First-principles data

According to r²SCAN, an H atom (neighbours Zn at 1.62 Å (which has 3 O), Zn at 1.69 Å (3 O); nearest O at 2.75 and 2.84 Å) at an O vacancy holding one H (charge 0; as H on metal; the missing O was bonded to 1 In and 2 Zn; nearest metals Zn at 1.3 Å, Zn at 2.1 Å, In at 2.1 Å, Ga at 3.1 Å and Zn at 3.7 Å) in low-density a-InGaZnO4 (ρ = 5.53 g/cm³) (remark: not checked against measurements; a learned potential made the glass; it may ionize in a larger cell; this form is never the stable one in HSE06) has a ¹H isotropic hyperfine parameter a of 101 MHz, a weakest principal hyperfine coupling to the hydrogen-1 nucleus of 99.0 MHz, a principal hyperfine parameter A_ii of ¹H (second largest in magnitude) of 99.0 MHz and a ¹H hyperfine interaction along the principal axis of strongest coupling of 105 MHz.

At the BEEF-vdW on rescaled rev-vdW-DF2 geometries level, subsurface B interstitial at the Si-terminated CoSi2(111) surface (areal boron concentration 2.0 nm⁻², lowest-energy configuration with the atom 2.58–5.16 Å below the surface) (remark: the same calculation in rev-vdW-DF2 missed its lab check on pure metals; the thin clean slab is slightly more stable with its upper planes slid) shows an E_abs = E(host + B) − E(host) − [E(BH3, gas) − 3/2 E(H2, gas)] of 1.08 eV and an energy with respect to surface-adsorbed B of 1.03 eV.

At the rev-vdW-DF2 level, the surface step CH3C(C)C(CH2)(CH3)O* + O* → CH3C(C)C(CH)(CH3)O* + OH* on the (0001) face of ruthenium (remark: not checked against measurements) shows an energy of reaction with all species adsorbed separately of 0.65 eV.

According to a mean-field microkinetic model on optB88-vdW//rev-vdW-DF2 (worse than guessing on published processes), thermal-mode ALD Rh on Rh(211) (precursor: Rh(CH2CHCH2)(CO)2, co-reactant: CH3OH) (doses: 10 Pa for 2 s then 100 Pa for 10 s, with 5 s purges) (remark: this model missed its lab check; every site acts as a step edge in the model; the precursor already loosens a ligand as it lands; the model has no sink for the precursor's carbon, so any that stays limits growth; no growth of Rh, with solid C favoured; that may be false, as this functional puts deposition too far uphill; not yet steady) has a net Rh GPC at 100 °C of 0.0069 atoms/nm² and a net Rh GPC at 200 °C of 0.013 atoms/nm².

At the harmonic transition-state theory on RPBE//rev-vdW-DF2 level, the reaction Ti(CH3NCH2)(N(CH3)2)3* → Ti(N(CH3)2)3* + CH3NCH2* on Si-terminated C49-TiSi2(021) (axes a < c < b) (remark: the saddle has no imaginary mode on a rigid slab; the barrier may be too low, as DFT didn't follow the whole path) shows a log10 k_f(200 °C) in s⁻¹ of -1.9, a log10 k_f(300 °C) in s⁻¹ of 0.6, a log10 k_f(400 °C) in s⁻¹ of 2.4 and a base-10 logarithm of the per-site reverse rate constant in s⁻¹ at 300 °C and unit coverages of -2.1.

According to r²SCAN+rVV10 on r²SCAN geometries, an extra La atom in amorphous SiO2 (charge +3, Fermi level at mid-gap, mean over cells' lowest sites) (remark: not checked against measurements; a learned potential made the glass) has an incorporation energy with respect to bulk La of -0.45 eV and a solution energy relative to an isolated La atom of -4.67 eV.

At the LC-ωPBE-D3(BJ)/SMD//B3LYP-D4 level, aqueous-phase scission of the zirconium–oxygen bond in ZrF3-OZr(OH)3 (a molecular model for ZrO2) by HF (3 additional explicit waters, etchant concentration 1 mol/L, via initial coordination of the entering group to the metal) (remark: this method missed its lab check; the change with temperature is unreliable; another path, with a much lower barrier, may be taken instead; the metal has fewer neighbors than in many solids, so may react far more easily than its film; the metal may hold too few waters; ωB97M-V's barriers on metals are below measured ones; forms with a further bridge, which can be much lower, were left out) shows a log10 of the per-bond transition state theory rate in s⁻¹ at 80 °C in 1 M etchant of 4.4.

According to one-shot HSE06 on r²SCAN+rVV10 orbitals and geometries, a free-standing (100) film of 6 cation layers cut from monoclinic (P21/c) Hf0.5Zr0.5O2 (Hf and Zr in alternate planes, with 2 HF taken up on each face per 27 Å² cell) (remark: not checked against measurements) has a specific surface energy (mean of both faces, relative to the crystal and free HF at 0 K) of -0.72 J m-2, a ΔE vs. bulk m-phase (P21/c) and free HF at 0 K of -205.3 meV per cation and a binding energy per adsorbed HF relative to the pristine film (negative for favorable binding) of -2.087 eV.